DFT results

CH2NH2(ads) → CH2NH(ads) + H(ads) on the Ru(0001) surface; harmonic transition-state theory on rev-vdW-DF2 (remark: this method missed its lab check on barriers); log10 of the forward rate constant in s⁻¹ at 200 °C 3.0; log10 of the forward rate constant in s⁻¹ at 300 °C 4.8; log10 of the forward rate constant in s⁻¹ at 400 °C 6.0; log10 of the site-normalized backward rate constant in s⁻¹ at unit coverages, 300 °C 1.6
TiCl3 bound to the Si-terminated (210) face of TiSi (unit cell with b < c < a); detailed balance with unit sticking on optB88-vdW//rev-vdW-DF2 (remark: the same calculation in rev-vdW-DF2 missed its lab check on binding energies); log10(kd/s⁻¹) for desorption at 200 °C -14.8; log10(kd/s⁻¹) for desorption at 300 °C -9.1; log10(kd/s⁻¹) for desorption at 400 °C -5.1
dissociative attachment of a free electron to PtOCl2 (gas phase, products PtOCl⁻ and Cl); ωB97M-V//ωB97X-D3(BJ) (remark: not checked against measurements; a ground state's spin is unsure); 0 K thermochemical limit for the reaction -1.49 eV
gas-phase ion-pair formation e⁻ + SiMeF2 → SiF2⁻ + CH3⁺ + e⁻; PBE0-D3(BJ)//ωB97X-D3(BJ) (remark: not checked against measurements); 0 K thermochemical limit for the reaction 11.48 eV
gas-phase reaction Mg(NEtMe)2 + H2O → Mg(NEtMe)(OH) + HNEtMe; ωB97M(2)//PBE0-D3(BJ) (remark: not checked against measurements); reaction enthalpy change, ΔH_rxn (298 K) -61.0 kJ/mol
pristine RuAl (110) facet, surface Ru atom (bonded to 6 Al and 4 Ru, and to 2 C of the adsorbate; 0.2 Å above the adsorbate-free surface's top heavy atom; one of 2 alike) beside intact adsorbed hexafluorobutadiene, coverage 1.00 per nm²; RPBE ΔSCF on r²SCAN+rVV10 geometries (remark: its lab check passed, but had no case like this; at best metastable, as a reacted form is lower); Ru 3d5/2 relative binding energy (substrate line set to zero) 0.42 eV
rutile-structured TiO2 with 1 magnesium substituted for titanium and 2 interstitially incorporated hydrogen per 16 formula units, lowest arrangement found, stress-free, space group P-1; r²SCAN+rVV10 (remark: not checked against measurements; the rutile cell can't hold a distortion that may lower it); average length of the bonds to titanium 1.949 Å; minimum bond length around Ti 1.819 Å; effective coordination number (ECN) of titanium 5.8; largest titanium shift from the ideal position 0.18 Å; average length of the bonds to magnesium 2.043 Å; minimum bond length around Mg 2.030 Å
Si(110)/SiO2/HfO2 stack, mean line of the regular O atoms inside the amorphous SiO2 on the channel's lower face in a stack; PBEsol ΔSCF on HSE06 geometries (remark: one small model of the interface; includes this model's interface dipole); O 1s binding energy minus its mean inside the amorphous SiO2 on the top side of the channel -0.07 eV
polar orthorhombic (Pca21) Hf0.5Zr0.5O2 with Lu on 3.12% of the cation sites and Ta on 3.12% of the cation sites, stress-free, one quasi-random Hf15Zr15LuTaO64 cell, uniform polarization reversal through the tetragonal structure; HSE06 on r²SCAN+rVV10 geometries; calculated VBM–CBM gap (at the transition state) 5.52 eV
amorphous MoO3 with 4.1 × 10¹⁴ OH/cm² (model of Mo native oxide), reaction O-H* + HfCl4 → O-HfCl3* + HCl at a full inhibitor layer of (dimethylamino)trimethylsilane (bound by SiMe3(NMe2) + H* → SiC3H9* + C2H7N; 2.7 per nm²), less one molecule per cell,, 1.46 nm² cell, gas at 10 Pa; transition-state theory on r²SCAN+rVV10 (remark: not checked against measurements; a surface atom is drawn up, over an unknown barrier; an unconfirmed saddle; one patch of a glass that a learned potential made; with estimated vibrations); Arrhenius activation energy of the reaction from the adsorbed state at 250 °C 0.68 eV; log10(A / s⁻¹) for the reaction from the adsorbed state at 250 °C 13.1; lg(k/s⁻¹) for the reaction starting from the adsorbed state, 250 °C 6.5; log kb (base 10, backward reaction, s⁻¹) at 250 °C 12.3; log10 of the reaction probability per surface collision at 250 °C -0.2
α-cristobalite SiO2(101) slab with single (Q3) silanols at a coverage of 4.9 nm⁻², surface O atom (bonded to Si, and to Hf of the adsorbate; 0.4 Å below the adsorbate-free surface's top heavy atom) beside the adsorbed product of the step O-H* + Hf(OiPr)4 → O-Hf(OiPr)3* + iPrOH, coverage 0.61 per nm²; r²SCAN on r²SCAN+rVV10 geometries (remark: the product may have lower forms); net Bader charge of the oxygen atom in the ground state -1.46 e; Bader charge on core-ionised O, counting the hole's positive charge -0.83 e
zero-bias MIM junction of FE Hf0.5Zr0.5O2(001) (Pca2_1) with W(110) on both sides, 8 cation planes thick, ordered alloy, bcc W strained to fit the film, abrupt single-domain model, polarization counted from cubic fluorite, with 1 O added for each outermost cation at its top interface, at the bottom electrode; r²SCAN+rVV10 (remark: this method missed its lab check; includes any change in the interface's bonding); ferroelectric modulation of the electron barrier height (polarisation away from minus towards the electrode) -0.43 eV; ferroelectric modulation of the electron barrier height after scaling to a thick film (polarisation away from minus towards the electrode) -0.44 eV; effective screening length of the electrodes -0.036 Å
dissociative ionization of gas-phase AsFCl2 by electron impact to give AsCl2⁺ + F + 2e⁻; r²SCAN-D4//ωB97X-D3(BJ) (remark: not checked against measurements); 0 K thermochemical limit for the reaction 13.17 eV
unpassivated clean AlN(10-10) surface, reaction SiH4(g) → SiH3* + H* (dissociative adsorption; SiH3 goes to the Al atom and H to the N atom) at two top atoms that surface each other across a trough (bare Al and bare N), 1.23 nm² cell; ωB97M-V//r²SCAN+rVV10 (remark: not checked against measurements); reactant adsorption energy (negative if bound) -0.57 eV; energy of the product relative to the separated reactants -1.54 eV
reaction Ni(CH2CHCH2)(Cp)* → Ni(Cp)* + CH2CHCH2* on Ni/Si-terminated NiSi(111); RPBE//rev-vdW-DF2; transition-state energy relative to the adsorbed reactant 0.43 eV; saddle-point energy with respect to the gaseous reactant -0.14 eV
otherwise clean Si0.75Ge0.25(001)-2×1 with its in-plane lattice constant fixed to that of Si (strain −1.0%), reaction H* + H* → H2(g) (recombinative desorption) at neighbouring atoms of two dimers in one row (Si-H and Ge-H), 2.36 nm² cell; HSE06-D3(BJ)//r²SCAN+rVV10 (remark: r2SCAN+rVV10 missed its lab check on barriers; one random arrangement of the alloy); Ea 1.68 eV; Ea,rev (from adsorbed products) 0.54 eV
gaseous YCl3(CO), name: carbonyltrichloroyttrium; CCSD(T)//ωB97X-D3(BJ) (remark: not checked against measurements); vertical ionization energy 11.40 eV; adiabatic IE 10.48 eV; vertical first electron affinity 0.66 eV; EA (adiabatic) 1.75 eV; vertical detachment energy of the anion 2.45 eV
amorphous In-Ga-Zn-O (In:Ga:Zn = 2:1:2), O atom (bonded to 2 In, 1 Ga and 1 Zn; 2.85 Å from the defect) at an O vacancy holding one H (charge +1; as H on metal; the missing O was bonded to 2 Ga and 1 Zn; nearest metals Ga at 1.8 Å, Zn at 2.1 Å, Ga at 2.3 Å, Zn at 2.9 Å and In at 3.2 Å); r2SCAN meta-GGA (remark: not checked against measurements; a learned potential made the glass; without the cell's charged background, about 0.2 eV higher per unit of positive charge; with the core hole its sign may differ); initial-state ΔBE(O 1s) vs. the O mean in the defect-free film -0.10 eV; O 1s binding energy shift without final-state effects, relative to the same atom in the absence of the defect -0.11 eV
one Cu atom on free-standing graphene with a divacancy, where it lands; r²SCAN+rVV10; Bader partial charge of copper 0.79 e; shortest Cu-C distance 1.89 Å
gas-phase dissociation MgH(NEtMe)⁺ → Mg(NEtMe)⁺ (rearranged) + H; ωB97M-V//ωB97X-D3(BJ) (remark: not checked against measurements); 0 K dissociation energy 2.47 eV
P substituting for Co at the Σ9 (221)[1-10] symmetric tilt grain boundary in fluorite CoSi2, substituting on the most compressed Co site, one solute atom per 1.27 nm²; r2SCAN meta-GGA (remark: not checked against measurements); segregation energy E_seg (zero: solute substituting in bulk CoSi2, negative: bound) 0.49 eV
bare TiN(100), surface Ti atom (bonded to 5 N, and to O of the adsorbate; level with the adsorbate-free surface's top heavy atom; one of 2 alike) beside intact adsorbed CO2, coverage 0.86 per nm²; r²SCAN ΔSCF on r²SCAN+rVV10 geometries (remark: its lab check passed, but had no case like this; its calibration, in a metal, may not carry over); Ti 2p3/2 BE (vs. EF, one-point calibration to experiment) 455.04 eV
RhAl(110)/Pca2_1-ZrO2(001)/RhAl(110) heterostructure under short-circuit boundary conditions, 8 cation planes thick, CsCl-type RhAl strained to fit the film, abrupt single-domain model, polarization counted from cubic fluorite, at the interface that the polarization points toward; r²SCAN+rVV10 (remark: not checked against measurements; the film reconstructed here); number of contacts from film Zr to electrode Rh, normalized by interface area 12.5 per nm²; d_min(Zr_film–Rh_electrode) 2.76 Å; average Zr(film)–Rh(electrode) contact distance 3.09 Å; number of contacts from film Zr to electrode Al, normalized by interface area 13.8 per nm²; d_min(Zr_film–Al_electrode) 2.94 Å; average Zr(film)–Al(electrode) contact distance 3.16 Å
unsupported 5-cation-layer ZrO2 (111) slab cleaved from the centrosymmetric orthorhombic Pbcn phase, indexed on a 5.0 × 5.6 × 5.2 Å cell, with 1 HF taken up on each face per 48 Å² cell; one-shot HSE06 on r²SCAN+rVV10 orbitals and geometries (remark: not checked against measurements; the Pbcn crystal isn't quite a minimum; it may have no barrier to the lower form; sensitive to the arrangement of H; only metastable; the k-mesh can miss a band edge); electron affinity from the bulk CBM, averaged over both surfaces 2.35 eV
Pt (platinum) (Fm-3m, cubic), interstitial hydrogen, most stable site, H next to 4 Pt, H taken from H2 gas; r2SCAN meta-GGA (remark: run without spin, though r2SCAN would give the crystal moments); heat of solution without zero-point correction 0.52 eV; solution energy E_sol including zero-point energy 0.57 eV
non-crystalline InGaZnO4, Zn atom (bonded to 4 O; 2.23 Å from the defect) at an O vacancy holding one H (charge -1; as H on metal; the missing O was bonded to 2 In, 1 Ga and 1 Zn; nearest metals In at 1.6 Å, In at 2.0 Å, Zn at 2.2 Å, Ga at 3.3 Å and Ga at 3.4 Å); r2SCAN meta-GGA (remark: such values missed their lab check; a learned potential made the glass; metals trap two of the electrons, and in HSE06 such forms are almost never as stable as charge +1; the sign means little, as η is near 1); zinc-67 quadrupolar coupling C_Q 30.4 MHz; EFG tensor asymmetry 0.94
the gas-phase reaction TiEt(OMe)3 → TiEt(OMe)2 + OMe; r²SCAN-D4//PBE0-D3(BJ) (remark: not checked against measurements); BDE at 298 K 429.3 kJ/mol
the gas-phase reaction SiCl2(OH2) → SiCl2 + H2O; a collision-limit estimate on r²SCAN-D4//PBE0-D3(BJ) (remark: not checked against measurements); log10 of the upper limit to the high-pressure-limit rate constant (s⁻¹) at 200 °C 11.3; log10 of the upper limit to the high-pressure-limit rate constant (s⁻¹) at 300 °C 12.2; log10 of the upper limit to the high-pressure-limit rate constant (s⁻¹) at 400 °C 12.8
Si(110) with a full monolayer of H, one bound to each top Si atom, O atom (in ClMoO2; bonded to Mo; one of 2 alike) of the adsorbed product of the step Si-H* + MoO2Cl2 → Si-MoO2Cl* + HCl, coverage 0.80 per nm²; r²SCAN ΔSCF on r²SCAN+rVV10 geometries (remark: its lab check passed, but had no case like this; the product may have lower forms; less sure, as electrons probably drifted into a level that the hole pulls down); EB(O 1s) (adsorbate-free surface E_vac = 0, calibrated to one experimental line) 535.35 eV
substitutional F at the O site in a-InGaZnO with In:Ga:Zn = 4:2:3, at an O site originally bonded to Ga at 1.89 Å, Ga at 1.92 Å, In at 2.29 Å, In at 2.30 Å; HISS (remark: a learned potential made the glass; not checked against measurements; one site in one model); reaction energy for filling the oxygen vacancy with ½F2 (charge state 0 → +1, Fermi level at the CBM, negative if favorable) -5.12 eV; reaction energy for filling the oxygen vacancy with ½F2 (charge state +2 → +1, Fermi level at the CBM, negative if favorable) -4.52 eV
gas-phase dissociative electron attachment e⁻ + Ga(EtCp)Me2 → GaMe2⁻ + EtCp; B2GP-PLYP-D3(BJ)//ωB97X-D3(BJ) (remark: not checked against measurements); 0 K thermochemical limit for the reaction 2.11 eV
chlorinated monoclinic HfO2(-111), with 2.3 terminal Cl and 6.9 bridging Cl per nm², one impact of a neutral 25 eV Ar atom, incident along the normal, on a line that passes 0.48 Å from Cl 1.1 Å above the top and 1.72 Å from Hf 0.6 Å below the top, slab at 0 K, depths below the host's highest atom, negative above it; r²SCAN molecular dynamics (remark: one trajectory, not a mean); projectile kinetic energy Ek at time 50 fs 1.32 eV; projectile kinetic energy Ek at time 92.8 fs 0.05 eV; projectile kinetic energy Ek at time 175.4 fs 0.32 eV; projectile kinetic energy Ek at time 250.4 fs 0.77 eV; projectile kinetic energy Ek at time 303.7 fs 1.54 eV; projectile kinetic energy Ek at time 348.7 fs 1.72 eV